Crystal, Space group, System, Theory, Remark, Result
CoFeO6Sr2, Fm-3m, "neutral Fe antisite on the Co site (Fe(Co)), supercell size: 40 atoms", LDA, -, mean outward shift of the defect site's first shell of neighbours -0.017 Å; largest shift of a host atom 0.017 Å
Ga3Al2P5, Cm, "(010) surface, 7.7 Å film", PBE+D4, doubtful: it includes the strain energy of another functional's geometry, surface energy 1.12 J/m²
Au2CuSn3, P-3m1, "(10-10) surface, film thickness 7.4 Å", PBEsol, -, work function 4.26 eV
CoGePtSi, P21, "(100) surface, film thickness 9.6 Å", optB86b-vdW, doubtful: it includes the strain energy of another functional's geometry, surface energy 1.02 J/m²
graphite (C), P63/mmc, "2D sheet, layer number N = 1", r2SCAN+rVV10, -, cleavage energy 0.36 J/m²
InGaNAs, R3m, -, LDA, -, volume 18.2 Å³ per atom
Hf2S6Zr, C2/m, -, PBE+D3(BJ), -, volume 21.6 Å³ per atom
ordered CuIn0.5Al0.5O2, P-3m1, "(10-10) surface, film thickness 13.3 Å", HSE06, -, calculated smallest direct gap 2.200 eV
Pt2S2Se4Ti, Cm, "2D sheet, 2L", r2SCAN+D3(BJ), -, mean distance to the nearest neighbour 2.437 Å; height between the outermost atoms 8.970 Å; mean spacing of the layers 5.824 Å
Ti2AlN, P63/mmc, "neutral Al-on-N antisite, 32-atom cell, from the pure elements", PET-MAD-S 1.6 (machine-learned potential), -, formation energy 9.05 eV
B2 RuSc, Pm-3m, "(110) surface, film thickness 9.1 Å", MACE-MPA-0 (machine-learned potential), -, surface energy 1.81 J/m²
ordered Cd0.5Zn0.5O, R3m, "(11-20) surface, film thickness 6.6 Å", MACE-MPA-0+D3(BJ) (machine-learned potential), -, surface energy 0.91 J/m²